DFT results

RPBE//r2SCAN+rVV10 gives the reaction AlBr* + 2 F* → Al vacancy + AlF2Br(g) at a top Al atom (originally bonded to 3 O and 3 F) on fluorinated α-phase Al2O3(0001) with 15.3 F per square nanometre (in-plane supercell area: 1.37 nm2) (remark: not checked against measurements) a ΔE_des of the etch product of 1.02 eV. rev-vdW-DF2//r2SCAN+rVV10 gives the reaction Hf(hfac)3* + F* → Hf vacancy + HfF(hfac)3(g) at a top Hf atom (originally bonded to 5 F and 1 O) on non-crystalline HfO2 with 6.7 F atoms per square nanometre (in-plane supercell area: 1.19 nm2) (remark: not checked against measurements; a state may be metastable; crowded by its periodic images; one patch of a glass that a learned potential made; the surface is metastable, as it has a lower form) a ΔE_des of the etch product of 3.30 eV. r2SCAN+rVV10 gives the reaction ZrBr2* + 2 F* → Zr vacancy + ZrF2Br2(g) at a top Zr atom (originally bonded to 6 F) on β-ZrF4(-111) (1.80 nm² cell) (remark: not checked against measurements; a state may be metastable) a ΔE_des of the etch product of 2.27 eV. HSE06-D3(BJ)//r2SCAN+rVV10 gives the reaction Hf(Me2amd)* + 3 F* → HfF3(Me2amd)(g) (Me2amd = N,N'-dimethylacetamidinate) at the added Hf atom (originally bonded to 6 F) on HfF4(100) carrying one additional HfF4 formula unit (in-plane supercell area: 1.52 nm2) (remark: not checked against measurements) a ΔE_des of the etch product of 2.51 eV. r2SCAN+rVV10 gives the reaction Al(HCOO)3* → Al vacancy + Al(HCOO)3(g) at a top Al atom (originally bonded to 5 F) on glassy AlF3 (in-plane supercell area: 1.39 nm2) (remark: not checked against measurements; one site of one small amorphous model) a ΔE_des of the etch product of 4.42 eV. RPBE//r2SCAN+rVV10 predicts that the reaction Zr(hfac)2* + 2 F* → ZrF2(hfac)2(g) at the added Zr atom (originally bonded to 6 F) on β-ZrF4(100) with one added ZrF4 unit (1.54 nm² cell) (remark: not checked against measurements) has a ΔE_des of the etch product of -0.77 eV. r2SCAN+rVV10 gives the reaction Ga(CH3)2* + F* → Ga vacancy + GaF(CH3)2(g) at a top Ga atom (originally bonded to 3 F and 2 O) on fluorinated β-Ga2O3(010), θ(F) = 11.6 nm⁻² (in-plane supercell area: 1.37 nm2) (remark: not checked against measurements; a state may be metastable; the surface is metastable, as it has a lower form) a ΔE_des of the etch product of 3.22 eV. r2SCAN+rVV10 predicts that the reaction Ni(THF)* + 2 Cl* → Ni vacancy + NiCl2(THF)(g) at a top Ni atom (originally bonded to 5 Cl) on NiCl2(10-14) (1.44 nm² cell) (remark: not checked against measurements) has a ΔE_des of the etch product of 3.46 eV.